| compound | space group | theory | remark | result |
|---|---|---|---|---|
| Pt2Ni3 | I4/mmm | HSEsol | doubtful | volume 12.6 Å³/atom |
| SnIr₇ | Fm-3m | WC | doubtful | density of states within about 0.2 eV of the Fermi level 0.800 states/eV per atom |